With PBEsol on r2SCAN+rVV10 geometries, we obtain for a slab model of the monoclinic HfO₂ (011) surface (P21/c, free-standing, 8 cation layers) (HCl adsorbed on both faces, 1 per 37 Å² on each) (remark: not checked against measurements) a surface energy σ (mean of both faces, relative to the crystal and free HCl at 0 K) of 0.50 J m⁻², an energy with respect to the bulk monoclinic (P21/c) phase and isolated HCl at 0 K of 146.1 meV per cation and a reaction energy per HCl taken up by the bare film (negative if exothermic) of -2.633 eV.

Calculations on 1.5×10²¹ cm⁻³ Bi-doped Si₃Ge (P-4m2 host, Si-site dopant fraction 4.17%) (ordered alloy, periodic array of neutral dopants, site beside 2 Si and 2 Ge, at the undoped r2SCAN lattice, site symmetry mm2, no spin-orbit coupling) with LAK on r2SCAN geometries (remark: not checked against measurements; another form is close in energy, and other methods may prefer it; the sampled k-points may miss some valleys) yield an εF − εc of 0.404 eV.

With PBEsol (partly with r2SCAN force constants) + T-matrix and Boltzmann transport, we obtain for an indium-on-zinc substitution in ZnO (defects of charge +1 at 1 × 10²⁰ cm⁻³, no scattering by free electrons or holes) (remark: the same calculation in r2SCAN missed its lab check on dopants that give free carriers; the defect's scattering is probably a little low) an avg. phonon-defect scattering rate (ΔIFC only, f = 1.5 THz) of 0.75 ns⁻¹, an avg. phonon-defect scattering rate (ΔIFC only, f = 2 THz) of 3.3 ns⁻¹, an avg. phonon-defect scattering rate (ΔIFC only, f = 3 THz) of 19 ns⁻¹ and an avg. phonon-defect scattering rate (ΔIFC only, f = 4 THz) of 8.2 ns⁻¹.

With r2SCAN+rVV10, we obtain for wurtzite-structure Al₀.₆₇Sc₀.₃₃N with 16.7% of its cation sites occupied by Ga ((0001) film, in-plane biaxial strain 0%, a single quasi-random Al₂₄Sc₁₆Ga₈N₄₈ configuration) a cell volume normalised by the number of cation sites of 23.37 Å³, a c/a axial ratio of 1.544, a mean internal coordinate u of 0.3924 and an average in-plane stress (positive = tensile, negative = compressive) of 0.0 GPa.

Calculations on the reaction C-H* + RuO4 → C-(RuO4·H)* at a full inhibitor layer of methanesulfonic acid (bound by MeSO3H + OH* → CH3SO3* + H2O; 0.7 per nm²) on methylated a-SiO₂ (SiOCH model) with 2.8 Si-CH₃ and 1.4 OH per nm² (1.45 nm² surface unit cell, gas-phase pressure of 10 Pa) with transition-state theory on optB88-vdW//r2SCAN+rVV10 (remark: not checked against measurements; one patch of a glass that a learned potential made; the slab may have a lower form; with estimated vibrations) yield an Arrhenius activation energy for reaction from the adsorbed state (250 °C) of 1.24 eV, a log10[k(250 °C)/s⁻¹] for the adsorbed precursor state reacting of -0.3, a log10 of the rate constant of the reverse reaction in s⁻¹ at 250 °C of 1.7 and a log10 of the gross forward rate per site in s⁻¹ at 250 °C, not corrected for the reverse reaction of -6.6.

With RPBE, we obtain for atomic O adsorbed on TiN(111), with a full layer of O in the places of the next N (coverage 1.08 per nm²) (remark: an idealized termination; a bond of the surface opens) a min. d(O–Ti), adsorbate O to surface Ti of 1.62 angstrom.

With PBEsol ΔSCF on r2SCAN geometries, we obtain for interstitial H in HfZrO4 (Pc) (polar orthorhombic phase, Hf and Zr in alternate (001) planes, charge +1, atom: O with 1 H at 0.98 Å, 2 Hf at 2.16 to 2.26 Å and 1 Zr at 2.35 Å, 1.0 Å from the defect) (remark: such values missed their lab check) an O 1s BE shift referenced to the same crystallographic site in the pristine host of 2.36 eV and an O 1s core-level binding energy shift relative to the average over O sites in the perfect crystal of 2.13 eV.

With LAK on r2SCAN geometries, we obtain for an O atom (bonded to 1 In, 1 Ga and 1 Zn; to 2 In, 1 Ga and 1 Zn without the defect; 3.51 Å from the defect) at interstitial H (charge -1; as a hydroxyl; nearest metals Zn at 2.5 Å, Zn at 2.6 Å, Ga at 2.7 Å, Zn at 2.8 Å and Ga at 3.2 Å) in amorphous InGaZnO₄ quenched at 3 K/ps (remark: such values missed their lab check; a learned potential made the glass; metals trap two of the electrons, and in HSE06 such forms are almost never as stable as charge +1; includes a lasting rearrangement of the glass) an oxygen-17 quadrupolar coupling C_Q of 4.34 MHz.

Calculations on the reaction OH* + ethanedithiol → C2H5S2* + H2O (ethanedithiol = 1,2-ethanedithiol) on amorphous Al2O3 with 7.2 OH per nm² (1.11 nm² cell) with r2SCAN+rVV10 (remark: this method missed its lab check on barriers; one patch of a glass that a learned potential made; the slab has a lower form) yield a transition-state energy relative to the adsorbed state of 0.52 eV and a ΔETS (vs. separated reactants) of -0.54 eV.

Calculations on one NH3 molecule in hydrogenated amorphous silicon (a-Si:H) containing 10% hydrogen (H₁₂Si₁₀₈ supercell) (most favorable site in one cell, center to nearest glass atom 2.64 Å before insertion, shortest contact after insertion 1.87 Å for H–H) with r2SCAN+rVV10 (remark: not checked against measurements; a learned potential made the glass; bonds of the glass change; counted from a lower form of the glass) yield a solution energy E_sol (gas-phase reference, negative = bound) of -1.24 eV and a zero-point energy correction to the solution energy of 0.12 eV.

With HSE06 hybrid DFT, we obtain for tungsten in an interstitial position in cuprite (Cu₂O) (remark: the guest may have taken a host atom's site; this charge state isn't settled) a r_min(W–O), charge state q = +3 of 1.82 angstrom.

With r2SCAN meta-GGA, we obtain for a Ga atom (bonded to 4 O; 2.26 Å from the defect) at an O vacancy (charge +2; the missing O was bonded to 1 In, 1 Ga and 1 Zn; nearest metals Ga at 2.3 Å, Zn at 2.4 Å, In at 2.5 Å, Ga at 2.7 Å and Zn at 3.2 Å) in amorphous In-Ga-Zn oxide (In:Ga:Zn = 1:3:6) (remark: such values missed their lab check; a learned potential made the glass) a ⁷¹Ga quadrupole coupling constant (C_Q) of 14.5 MHz and an EFG tensor asymmetry of 0.66.

With ωB97M-V/SMD//B3LYP-D4, we obtain for Ge–O bond cleavage by aqueous Cl⁻ in Ge(OH)₃-OSiH₃ (a cluster model of SiGe oxide) (associative attack at 1 molar etchant, with 3 more water molecules included explicitly) (remark: this method missed its lab check) a reactant-complex free energy at 25 °C, referenced to the free reactants of 8.4 kJ mol⁻¹, a Gibbs free energy of the first transition state (Ge-Cl bond formation) relative to the separated reactants at 25 °C of 34.5 kJ mol⁻¹, a ΔG(INT) vs. separated reactants (adduct, 25 °C) of 30.8 kJ mol⁻¹, a Gibbs free energy change ΔG on going from the separated reactants to the second TS (Ge–O scission) at 25 °C of 80.0 kJ mol⁻¹ and a Gibbs free energy change from the separated reactants to the product complex at 25 °C of 35.7 kJ mol⁻¹.

With HSE06-D3(BJ)//r2SCAN+rVV10, we obtain for tricarbonyl(cycloheptatriene)molybdenum adsorbed on a full inhibitor layer of acetylacetone (enol) (bound by Hacac + NH2* → C5H7O2* + NH3; 3.4 per nm²) on a-Si₃N₄ slab terminated by NH₂ (4.3 nm⁻²) and NH (4.3 nm⁻²) (in-plane cell area 1.16 nm²) (remark: not checked against measurements; one patch of a glass that a learned potential made; the slab has a lower form) an energy of molecular adsorption, with negative values meaning bound of -0.65 eV.

With B2GP-PLYP-D3(BJ)//ωB97X-D3(BJ), we obtain for the gas-phase dissociative electron attachment e⁻ + InMe2(OPh) → InMe(OPh)⁻ + CH3 (remark: not checked against measurements) a thermochemical threshold at 0 K of 0.39 eV.

Calculations on Br loss from Ta(NH₃)Br₅* to give Ta(NH₃)Br₄* and Br* on the N-terminated (101̄1) facet of epsilon-TaN with rev-vdW-DF2 (remark: the saddle is mainly another motion than the bond's breaking) yield a length of the breaking Ta-Br bond in the transition state of 2.95 angstrom, a TS imaginary mode frequency with a frozen slab (absolute value) of 10 1/cm, a q_ads(TS), net Bader charge of -0.64 e and a change in forward activation energy on including zero-point energy of -0.02 eV.

Calculations on the Cl-for-O substitution in amorphous In-Zn oxide with 2 In to every 1 Zn with HSE06 hybrid DFT (remark: a learned potential made the glass; not checked against measurements; the sites that gave a value needn't be typical) yield a site-to-site standard deviation of the oxygen vacancy filling energy (from ½Cl₂, charge 0 → +1, EF at the conduction band minimum) of 0.30 eV.

Calculations on the reaction PH3(g) → PH2* + H* (dissociative adsorption) at two bonded surface atoms (bare Si and bare Si) on Si(110) surface with all other surface sites capped by H (in-plane supercell area 1.25 nm²) with HSE06-D3(BJ)//r2SCAN+rVV10 with a CCSD(T) cluster correction (remark: not checked against measurements) yield an adsorption energy prior to reaction, negative for binding of -1.06 eV and a reaction energy with the separated reactants as the zero of energy, to the product of -2.46 eV.

With r2SCAN meta-GGA, we obtain for an O atom (bonded to 1 In, 1 Ga and 1 Zn; 2.68 Å from the defect) at an O vacancy holding one H (charge -1; as H on metal; the missing O was bonded to 1 Ga and 2 Zn; nearest metals Zn at 1.6 Å, Zn at 1.9 Å, Ga at 2.0 Å, Zn at 2.9 Å and Ga at 3.3 Å) in amorphous In-Ga-Zn oxide (In:Ga:Zn = 1:1:2) (remark: such values missed their lab check; a learned potential made the glass; it may ionize in a larger cell; metals trap two of the electrons, and in HSE06 such forms are almost never as stable as charge +1) an oxygen-17 quadrupolar coupling C_Q of 4.90 MHz and an EFG tensor asymmetry of 0.06.

Calculations on the O*-assisted conversion of Mo(acac)2* to Mo(CH₃C(O)CHC(CH₂)O)(acac)* + OH* on Mo(321) (acac: acetylacetonate) with RPBE//rev-vdW-DF2 (remark: this method puts whole depositions too far uphill) yield a reaction energy for separately adsorbed reactants and products of -0.12 eV.

When CaPb3 (Pm-3m) is measured, a = 4.901 Å (ordered Cu3Au type). Calculations on CaPb₃ (No. 221) with RPBE (remark: the lattice has imaginary phonons at 295 K in one or more functionals) yield an a of 5.033 angstrom.

Calculations on Ca-doped polar orthorhombic HfO₂ (Pca2₁) with Ca on 3.12% of cation sites and charge-compensating vacancies on 1.56% of O sites ((111) layer under equibiaxial strain of 0%, one Hf₃₁CaO₆₃ special quasi-random cell, domain-wall-free switching through Pbcm with oxygen displaced across the cation layers) with r2SCAN meta-GGA (remark: the same calculation in r2SCAN+rVV10 missed its lab check; real films switch at far lower fields) yield an Ec (intrinsic, max. path slope, forward) of 20.0 MV/cm and a backward-switching intrinsic Ec, from the steepest gradient of the energy–polarization path of 19.2 MV/cm.

With RPBE, we obtain for the Σ9 (7 7 10)/(-1 -1 14)[1-10] asymmetric tilt grain boundary in bcc Ta (remark: not checked against measurements; the work of separation may be too high; may not be converged; may depend on the cell's size) an interfacial work of separation of 3.85 J m⁻².

With optB88-vdW//rev-vdW-DF2, we obtain for SiI₂CH₂CHCH₂ on Si-terminated NiSi₂(111) (remark: the same calculation in rev-vdW-DF2 missed its lab check) an energy of formation from CH₄(g), SiH₄(g), HI(g) and H₂(g) of -0.44 eV.

Calculations on the gas-phase dissociative electron attachment e⁻ + Sn(OMe)2 → Sn(OMe) + OCH3⁻ with CCSD(T)//ωB97X-D3(BJ) (remark: not checked against measurements) yield a thermochemical threshold at 0 K of 2.07 eV.

With r2SCAN-D4/SMD//B3LYP-D4, we obtain for the aqueous-phase reaction between H₂O and Si(OSiH₃)₃(NHSiH₃) forming SiH₃(NH₂) and Si(OH)(OSiH₃)₃ (1 M undissociated species in pure water, implicit solvent only) (remark: checked against only a few measurements) a ΔG of reaction (25 °C) of -37.1 kJ mol⁻¹.

With HSE06//r2SCAN+rVV10, we obtain for m-ZrO₂(1̄11), clean before modification, with 6.8 O nm⁻² converted to 2 Br each (1.33 nm² slab cell) (remark: a rebuilt layer, which a real surface needn't reach) a change in the vacuum level from the unmodified surface, with potentials aligned deep in the slab of 1.44 eV.

With r2SCAN meta-GGA, we obtain for monoclinic Hf₀.₅Zr₀.₅O₂ (P21/c) alloyed with Ce at 6.25% of the metal sites (film constrained in plane to the (001) net of the polar phase, biaxially strained by +1%, own lowest-energy orientation, alloy modeled by one Hf₁₅Zr₁₅Ce₂O₆₄ SQS) (remark: not checked against measurements) a smallest pseudocubic lattice constant of 5.129 angstrom, an intermediate edge length of the pseudocubic cell of 5.276 angstrom and a longest pseudocubic lattice constant of 5.339 angstrom.

With ωB97M-V//ωB97X-D3(BJ), we obtain for the breakup of the free negative ion HCS⁻ into CS⁻ and H fragments (remark: not checked against measurements) a dissociation energy at 0 K of 2.98 eV.

With B3LYP-D4/C-PCM, we obtain for the second transition state in the aqueous cleavage of the Si-H bond of SiH2(SiH3)-H (a cluster model of silicon) by HF2⁻ (3 further explicit waters, etchant at 1 mol/L, associative path; at this point: Si-H breaks and H transfer) a silicon–hydrogen separation along the bond to the leaving group of 1.827 angstrom and an abs(ν_imag) of 374 1/cm.

With a collision-limit estimate on ωB97M-V//PBE0-D3(BJ), we obtain for the gas-phase reaction GaCl2(SMe) → GaCl2 + SMe (remark: not checked against measurements) a log10 of an upper bound on the high-pressure rate constant in s⁻¹ at 200 °C of -16.2, a log10 of an upper bound on the high-pressure rate constant in s⁻¹ at 300 °C of -10.1 and a log10 of an upper bound on the high-pressure rate constant in s⁻¹ at 400 °C of -5.9.

Calculations on Mo substituted at the W position in non-crystalline W₃₉Si₂₃N₃₈ (averaged over sites) with r2SCAN meta-GGA (remark: a learned potential made the glass) yield a q_Bader(Mo) of 0.81 e, a V_Bader(Mo) of 14.3 Å³, a magnetic moment of the molybdenum atom, m(Mo) of 0.1 μ_B and a d_min(Mo–X), X = any neighbouring atom of 2.08 angstrom.